r²SCAN predicts that Sc3NbPd12 in P4/mmm has a cell length a of 3.960 Å and a lattice constant c of 15.88 Å.

r²SCAN gives Sb_{Ti} in TiAgScS₄ in Imma (substituted fraction x = 1/4) a cell length a of 7.413 Å, a b lattice parameter of 7.547 Å, a lattice constant c of 10.57 Å, a ⟨d⟩ from the doped site to its 6 NNs of 2.603 Å and a relative variation of the volume per atom of 2.284 %.